formula  symmetry  case  theory  result
tetragonal indium monotelluride  -  under +6.75% shear between [001] and [100]  DFT-PBE  energy relative to the unstrained cell 5.545 meV/atom; shear stress 0.783 GPa
NaZnP  P4/nmm  -1.5% uniaxial strain along [001]  DFT-PBEsol  energy relative to the unstrained cell 1.122 meV/atom; uniaxial stress, positive in tension -1.139 GPa
ZrS2  -  sheet, -1.5% uniaxial strain along a shortest lattice vector  PET-MAD-S 1.6 (machine-learned potential)  energy relative to the unstrained cell 2.168 meV/atom; uniaxial stress, positive in tension -1.156 N/m
In2SeS  P-6m2  -0.5% uniaxial strain along [11-20]  PET-OMAD-S+D3(BJ) (machine-learned potential)  energy relative to the unstrained cell 0.139 meV/atom; uniaxial stress, positive in tension -0.323 GPa
orthorhombic Cl3 K1 Na2  Immm  +3% [100] uniaxial strain, lateral dimensions fixed  PET-OMAD-S (machine-learned potential)  energy relative to the unstrained cell 2.448 meV/atom; uniaxial stress, positive in tension 1.033 GPa
CuAlTi2O6  R3  -3% uniaxial strain along [1-100], other dimensions held  rigid-ion Morse (force field)  energy relative to the unstrained cell 10.27 meV/atom; uniaxial stress, positive in tension -12.01 GPa
rhombohedral Ag1 Cl1 La1 N1  R3m  (0001) biaxial strain, ε_∥ = +3%, ε_⊥ = 0  DFT-PBEsol  energy relative to the unstrained cell 17.61 meV/atom; mean in-plane stress, positive in tension 4.641 GPa
tetragonal Ga2 Ge1 Mg1 N4  I-4  ε_biax = -0.75% in the (001) plane  DFT-PBE  energy relative to the unstrained cell 0.839 meV/atom; mean in-plane stress, positive in tension -1.599 GPa
orthorhombic ordered Sn0.75Si0.25O2  Pmmm  ε_biax = -1% in the (010) plane  PET-OMat-S (machine-learned potential)  energy relative to the unstrained cell 3.421 meV/atom; mean in-plane stress, positive in tension -4.871 GPa
cubic perovskite BTO  -  under uniaxial strain of -3% in the [111] direction  DFT (LDA)  energy relative to the unstrained cell 12.19 meV/atom; uniaxial stress, positive in tension -10.76 GPa
anhydrite II (calcium sulfate)  -  under uniaxial strain of +1.6% in the [100] direction  DFT (LDA)  energy relative to the unstrained cell 1.340 meV/atom; uniaxial stress, positive in tension 2.058 GPa
trigonal ordered Sn0.25Ge0.625Si0.125  P3m1  ε_biax = -2.4% in the (0001) plane  GFN1-xTB (tight binding)  energy relative to the unstrained cell 11.02 meV/atom; mean in-plane stress, positive in tension -2.840 GPa
rhombohedral Cs1 La1 S2  R-3m  ε_biax = +3% in the (0001) plane  DFT-PBEsol  energy relative to the unstrained cell 13.45 meV/atom; mean in-plane stress, positive in tension 2.229 GPa
alpha-germanium telluride  -  ε_biax = -1.5% in the (0001) plane  revPBE  energy relative to the unstrained cell 4.653 meV/atom; mean in-plane stress, positive in tension -1.235 GPa
Bi3 Sb1 Te6  -  2D form, uniaxially strained by +0.5% along a shortest lattice vector  DFT-r2SCAN  energy relative to the unstrained cell 0.078 meV/atom; uniaxial stress, positive in tension 0.206 N/m
tetragonal barium iron niobate (Ba2FeNbO6)  P4/mmm  ε_biax = +2% in the (001) plane  PET-OMat-S (machine-learned potential)  energy relative to the unstrained cell 9.388 meV/atom; mean in-plane stress, positive in tension 5.181 GPa